Simulation summary

According to rev-vdW-DF2//r²SCAN+rVV10, the reaction MoF6 → MoF5* + F* on (2×1) oxygen-covered W(110) surface (½ ML in threefold sites) (cell footprint 1.13 nm²) (remark: not checked against measurements; other bonds change too) has an adsorbed-product state energy with respect to the isolated reactants of -1.24 eV.